Simulation summary

o-MoRuP | a calculation of the electrons' pair interaction (RPA screening on LDA's bands) | Coulomb parameter μ 0.34
La2MoN3 (space group Immm, No. 71) | a calculation of the electrons' pair interaction (RPA screening on LDA's bands) | Coulomb parameter μ 0.31
V5Al2C3 (space group R-3m, No. 166) | a calculation of the electrons' pair interaction (RPA screening on LDA's bands) | Coulomb parameter μ 0.29
Sc6Sn2O (space group P-3m1, No. 164) | a calculation of the electrons' pair interaction (RPA screening on LDA's bands) | Coulomb parameter μ 0.47
Zr4Pd2O (space group Fd-3m) | a calculation of the electrons' pair interaction (RPA screening on LDA's bands) | Coulomb parameter μ 0.49